{"compound": "amorphous SiO2 with 4.1 OH per nm²", "system": "reaction O-H* + InMe3 → O-InMe2* + CH4 (InMe3 = trimethylindium) at a full inhibitor layer of (dimethylamino)trimethylsilane (bound by SiMe3(NMe2) + H* → SiC3H9* + C2H7N; 2.8 per nm²), less one molecule per cell,, 1.45 nm² cell, gas at 10 Pa", "method": "transition-state theory on HSE06-D3(BJ)//r2SCAN+rVV10", "remark": "not checked against measurements; one patch of a glass that a learned potential made; the slab has a lower form; with estimated vibrations", "Arrhenius activation energy at 250 °C, relative to the adsorbed state [eV]": 0.80, "log10 of the rate constant from the adsorbed state in s⁻¹ at 250 °C": 5.5, "log10(k_rev/s⁻¹) at 250 °C": -6.1, "kB T² d ln k_des/dT for the gaseous product at 250 °C [eV]": 0.14, "base-10 logarithm of the product desorption rate constant in s⁻¹ at 250 °C": 11.9, "log10 of the reactive uptake coefficient at 250 °C": -7.0}
{"compound": "clean (0001) facet of Ru", "system": "reaction Ru(chd)(CO)3 → Ru(chd)(CO)2* + CO* (Ru(chd)(CO)3 = tricarbonyl(1,3-cyclohexadiene)ruthenium) at a full inhibitor layer of bis(dimethylamino)dimethylsilane (bound by SiMe2(NMe2)2 → SiC6H17N2* + ½ H2; 1.9 per nm²), supercell area 1.57 nm², p_gas = 10 Pa", "method": "transition-state theory on r2SCAN+rVV10", "remark": "not checked against measurements; from a constrained structure, not a true saddle; the inhibitors move aside, over an unknown barrier; the rate leaves out the wait in a deeper state, so may be far too fast; the top may be a constrained point on the way into the layer; with estimated vibrations", "Arrhenius activation energy at 250 °C, relative to the adsorbed state [eV]": 0.99, "log10 of the forward prefactor in s⁻¹ at 250 °C, with the adsorbed state as the initial state": 12.1, "log10 of the rate constant from the adsorbed state in s⁻¹ at 250 °C": 2.5, "log10(k_rev/s⁻¹) at 250 °C": -19.5, "log10 of the reactive uptake coefficient at 250 °C": -10.9}
{"compound": "amorphous Si3N4 with 4.3 NH2 and 4.3 NH per nm²", "system": "reaction N-H* + Ru(tmm)(CO)3 → N-Ru(CO)3(tmm·H)* (Ru(tmm)(CO)3 = tricarbonyl(trimethylenemethane)ruthenium) at a full inhibitor layer of benzoic acid (bound by PhCOOH + NH2* → C7H5O2* + NH3; 4.3 per nm²), 1.16 nm² cell, gas at 10 Pa", "method": "transition-state theory on ωB97M-V//r2SCAN+rVV10", "remark": "not checked against measurements; from a constrained structure, not a true saddle; its edge-sharing tetrahedra may be unusually reactive; one patch of a glass that a learned potential made; the slab has a lower form; with estimated vibrations", "Arrhenius activation energy at 250 °C, relative to the adsorbed state [eV]": 4.89, "log10 of the rate constant from the adsorbed state in s⁻¹ at 250 °C": -33.9, "log10 of the reactive uptake coefficient at 250 °C": -47.1}
{"compound": "OH-terminated amorphous Al₂O₃ (7.2 OH nm⁻²)", "system": "reaction Mo(cht)(CO)3 → Mo(cht)(CO)2* + CO (Mo(cht)(CO)3 = tricarbonyl(cycloheptatriene)molybdenum) at a full inhibitor layer of acetylacetone (enol) (bound by Hacac + OH* → C5H7O2* + H2O; 3.6 per nm²), less one molecule per cell,, supercell area 1.11 nm², p_gas = 10 Pa", "method": "transition-state theory on ωB97M-V//r2SCAN+rVV10", "remark": "not checked against measurements; a lower path may exist; an unconfirmed saddle; one patch of a glass that a learned potential made; the slab has a lower form; with estimated vibrations", "Arrhenius activation energy at 250 °C, relative to the adsorbed state [eV]": 2.51, "log10 of the rate constant from the adsorbed state in s⁻¹ at 250 °C": -12.3, "log10(k_rev/s⁻¹) at 250 °C": 9.0, "log10 of the reactive uptake coefficient at 250 °C": -23.6}
{"compound": "bare W(110)", "system": "reaction WCl5 → WCl4* + Cl* at a full inhibitor layer of butanethiol (bound by BuSH → C4H9* + S* + ½ H2; 2.7 per nm²), 1.48 nm² cell, gas at 10 Pa", "method": "transition-state theory on rev-vdW-DF2//r2SCAN+rVV10", "remark": "not checked against measurements; from a constrained structure, not a true saddle; the adsorbed precursor is ionized, so this holds only at about one per cell; the inhibitors move aside, over an unknown barrier; the rate leaves out the wait in a deeper state, so may be far too fast; the top may be a constrained point on the way into the layer; with estimated vibrations", "Arrhenius activation energy at 400 °C, relative to the adsorbed state [eV]": 0.37, "log10 of the rate constant from the adsorbed state in s⁻¹ at 400 °C": 9.4, "log10(r_fwd / s⁻¹) per site at 400 °C, reverse reaction neglected": 4.0}